| Compound | Symmetry | Functional | Remark | DOS near E_F (about ±0.2 eV) [states/eV per atom] | Spin polarization near E_F [%] | Largest atomic spin magnetic moment [μB] |
|---|---|---|---|---|---|---|
| CmPd2 | Fd-3m | HSE06 | not the ground state | 0.303 | 21.79 | 6.982 |